NaRbTeBr$_4$Cl$_2$ (C2); DFT (PBEsol); electron effective mass m* 1.39 m₀
Mo3Ru4Al (Cmmm), on the lattice of Ta3Ru4Al; SOGGA; density of electronic states g(E) within roughly 0.2 eV on either side of the Fermi level 1.008 states/eV per atom
ordered Ni$_2$Ge$_{0.5}$Si$_{0.5}$ (P4/mmm); DFT (LDA); V/N 12.3 Å^3/atom
NbZrSe$_4$ (I$\bar{4}$m2), -0.5% uniaxial strain along [001]; DFT (PBEsol); V/N 22.6 Å^3/atom